zincblende Al₀.₆₇Sc₀.₃₃N with 12.5% Lu cation substitution, unstressed, disorder represented by a single Al₂₆Sc₁₆Lu₆N₄₈ quasirandom cell | HSE06 on r2SCAN+rVV10 geometries (remark: not checked against measurements) | energy relative to the wurtzite phase 149.0 meV per formula unit